DFT results

## Ca2AgZn3Al4 (space group P-4m2)
DFT (r2SCAN) results
unscreened plasma energy of free electrons: 5.98 eV
least unscreened plasma energy over polarisations: 5.62 eV
lowest plasmon: 12.41 eV
plasmonic quality −ε1/ε2 at 633 nm: 0.14
sunlight absorbed by an opaque piece: 34 %
daylight through a 10 nm film: 26 %

## Ta2NbRh (space group Fm-3m)
DFT (r2SCAN) results
interband ε2 (0.5 eV): 48
interband ε2 (0.75 eV): 51
interband ε2 (1 eV): 70
interband ε2 (1.25 eV): 77
interband ε2 (1.5 eV): 39
interband ε2 (2 eV): 59

## Ba3La2MoO9 (space group P-3m1)
DFT (r2SCAN) results
field gradient Vzz (La): 4.11 ×10²¹ V/m²
field gradient's asymmetry (La): 0.00
quadrupole coupling size (La): 20.5 MHz
highest NQR line (La): 4.38 MHz
field gradient Vzz (Mo): -0.93 ×10²¹ V/m²
field gradient's asymmetry (Mo): 0.00

## Tb3ReB7 (space group Cmcm)
DFT (r2SCAN) results
resistivity times mean free path along worst axis: 47.8 ×10⁻¹⁶ Ω m²

## Tl2TiI2Br4 (space group I4/mmm)
hybrid DFT (HSE06) results
computed least direct gap: 2.09 eV
computed band gap with spin-orbit coupling: 1.87 eV
computed least direct gap with spin-orbit coupling: 2.06 eV

## C12H11N3O3 (space group P-1)
r2SCAN+rVV10 results
hole mass (at 12° from [011]): 6.2 m_e
hole mass (at 11° from [1−11]): 11 m_e
hole mass (at 18° from [110]): 24 m_e

## YAg2F6 (space group C2/m)
DFT (r2SCAN) results
mean electron effective mass: 19.00 electron masses

## Ba3Cu2Ga3 (space group C2/m)
DFT (r2SCAN) results
electrons per atom (filled shells, Ba 5p): 6.0
band centre from the Fermi level (filled shells, Ba 5p): -13.97 eV
electrons per atom (filled shells, Cu 3d): 9.7
band centre from the Fermi level (filled shells, Cu 3d): -3.25 eV
electrons per atom (filled shells, Ga 4s): 1.6
band centre from the Fermi level (filled shells, Ga 4s): -5.83 eV

## RbBaInBr6 (space group P-31c)
r2SCAN+rVV10 results
quadrupole coupling size (Ba): 36.5 MHz
highest NQR line (Ba): 18.3 MHz
field gradient Vzz (In): -0.30 ×10²¹ V/m²
field gradient's asymmetry (In): 0.00
quadrupole coupling size (In): 5.58 MHz
highest NQR line (In): 0.931 MHz

## Cs4AsBr (space group C2/c)
r2SCAN+rVV10 results
electron density of states mass: 0.25 m_e
effective density of conduction states at 300 K: 3.1e+18 per cm³
distance to the next conduction band: 1.10 eV
hole mass: 6.2 m_e
hole density of states mass: 9.3 m_e
effective density of valence states at 300 K: 7.2e+20 per cm³

## C21H14F2OS (space group P21)
r2SCAN+rVV10 results
computed least direct gap: 2.77 eV

## SrNi2Sn2 (space group C2/m)
DFT (r2SCAN) results
formation energy: -0.4 eV per atom

## Ba2CaIn2As4 (space group C2/m)
r2SCAN + spin-orbit coupling results
valence spin splitting: 0.00 meV
valence spin splitting coefficient α: 0.00 eV Å
conduction spin splitting: 0.00 meV
conduction spin splitting coefficient α: 0.00 eV Å

## Hf2FePtSb2 (space group I-42d)
DFT (r2SCAN) results
nearest neighbours (Fe–Sb): 2.61 Å
nearest neighbours (Hf–Fe): 2.65 Å
nearest neighbours (Hf–Pt): 2.72 Å

## RbLaGe2Cl8 (space group P-1)
r2SCAN+rVV10 results
nearest neighbours (Ge–Cl): 2.29 Å
nearest neighbours (La–Cl): 2.75 Å
nearest neighbours (Rb–Cl): 3.17 Å

## ScIn2Se4 (space group R-3m)
r2SCAN+rVV10 results
mean Bader charge (Sc): 1.73 e
mean Bader charge (In): 1.03 e
mean Bader charge (Se): -0.95 e